{"compound": "tetragonal NbIr", "space_group": "P4/mmm, #123", "system": "substitutional Lu on the Nb site (Lu_Nb), 1 out of 16", "method": "DFT (PBEsol)", "mean density of states in a window of roughly ±0.4 eV centred on EF [states/eV per atom]": 0.827}
{"compound": "tetragonal HfMn₃Pt₁₂", "space_group": "P4/mmm, #123", "system": "neutral Pt vacancy (V_Pt) (site 4 of 5), calculated in a cell of 32 atoms", "method": "DFT (PBEsol)", "mean density of states in a window of roughly ±0.4 eV centred on EF [states/eV per atom]": 0.709, "spin polarization P close to the Fermi level [%]": 31.05, "total spin moment per cell [μB]": 24.92, "largest on-site spin moment [μB]": 3.855}
{"compound": "BaZnAl₃", "system": "thin (100)-oriented layer, ca. 13 Å thick", "method": "optB88-vdW", "electron work function [eV]": 3.8}
{"compound": "tetragonal Fe₅CoNi₄ (110)", "space_group": "P4/mmm, #123", "system": "3.5 Å thick film", "method": "PBEsol+DMFT", "largest long-lived d-shell local moment in the paramagnetic state [μB]": 2.743, "largest instantaneous d-shell magnetic moment [μB]": 2.882}
{"compound": "Cu2Al2SeTe3", "space_group": "Cm", "method": "MACE-MPA-0 (machine-learned potential)", "formation energy [eV atom⁻¹]": -0.4}
{"compound": "CsCl-type LaAg", "space_group": "Pm-3m", "system": "(110) surface, 13.3 Å film", "method": "MS0", "electron work function [eV]": 2.8}
{"compound": "SrScPt2In", "space_group": "I-4m2", "system": "neutral Sc vacancy, 25-atom cell", "method": "HSE06 hybrid DFT", "mean density of states in a window of roughly ±0.4 eV centred on EF [states/eV per atom]": 0.480}
{"compound": "orthorhombic lanthanum yttrium oxide (001)", "space_group": "Pnma, #62", "system": "11.7 Å thick film", "method": "HSE06 hybrid DFT", "calculated minimum direct band gap [eV]": 4.379}
{"compound": "In5NAs4", "space_group": "I-4", "system": "neutral As interstitial, 30-atom cell", "method": "DFT (PBEsol)", "calculated HOMO-LUMO energy gap ΔEHL [eV]": 0.000}
{"compound": "monoclinic Ga₄Al₂N₃P₃", "space_group": "P2, #3", "method": "OFR2", "calculated HOMO-LUMO energy gap ΔEHL [eV]": 0.000}
{"compound": "hexagonal Na₂AgAuTe₂", "space_group": "P6̄m2, #187", "method": "HSE06 hybrid DFT", "calculated band gap [eV]": 0.0}
{"compound": "rhombohedral CuGeAsS", "space_group": "R3m, #160", "method": "HSE12s", "remark": "doubtful", "calculated band gap [eV]": 0.6}
{"compound": "Cs2PdI2Br4", "space_group": "I4/mmm", "system": "neutral I-on-Br antisite, 36-atom cell, from the pure elements", "method": "r2SCAN meta-GGA", "formation energy E_f [eV]": 0.4}
{"compound": "monoclinic Ba₂Sr₄N₃H₃", "space_group": "C2/m, #12", "method": "DFT (PBEsol)", "bulk modulus B [GPa]": 39}
{"compound": "orthorhombic BiGaO₃", "space_group": "Pmc2₁, #26", "system": "neutral O vacancy (V_O) (site 1 of 3), 30-atom cell, chemical potentials of the pure elements", "method": "DFT-LDA", "remark": "doubtful: it includes the strain energy of another functional's geometry", "formation energy E_f [eV]": 4.9}
{"compound": "monoclinic Ga₃TeSeS", "space_group": "Cm, #8", "system": "atomically thin sheet, 1L nanosheet", "method": "rVV10", "remark": "doubtful", "ionization potential (IP) [eV]": 5.4}